{"compound": "trigonal ordered Ba0.5Sr0.5CaOSe", "space_group": "No. 156", "method": "PBEsol", "elastic stiffness c13 [GPa]": 39.58, "elastic stiffness c33 [GPa]": 73.70, "elastic stiffness c44 [GPa]": 24.48, "Poisson's ratio (Hill)": 0.326, "longitudinal wave velocity of the polycrystalline aggregate [km s⁻¹]": 4.334, "polycrystalline transverse sound velocity [km s⁻¹]": 2.204}